First-principles data

the gas-phase ion-pair formation e⁻ + FeF(CO)2 → FeF(CO)⁻ + CO⁺ + e⁻
functional: r²SCAN-D4//ωB97X-D3(BJ)
remark: not checked against measurements; a ground state's spin is unsure
thermochemical onset at 0 K: 13.59 eV

the aqueous oxidation of the Si-Si bond of SiH2(OH)-Si(SiH3)2GeH3 (a cluster model of SiGe) by peracetic acid, 3 further explicit waters, etchant at 1 mol/L, an alternative to the lowest path found, one-step oxidation
functional: ωB97M-V/SMD//B3LYP-D4
remark: this method missed its lab check
ΔG‡ at 25 °C (maximum rise in G from the reactants or any prior minimum): 91.0 kJ mol⁻¹